First-principles data

At the r2SCAN+rVV10 level, a Cl atom (in a molecule with no bond to the surface; bonded to 3 F) of intact adsorbed ClF3 on Si(100)-(2×1), with one OH and one H on each dimer, and every OH on the same side of the row (coverage 0.85 per nm²) (remark: the surface is metastable, as it has a lower form; at best metastable, as a reacted form is lower) shows a shortest Cl–F bond of 1.66 angstrom, a maximum Cl–F bond length of 1.83 angstrom and a perpendicular height above the outermost heavy atom of the adsorbate-free substrate of 1.8 angstrom.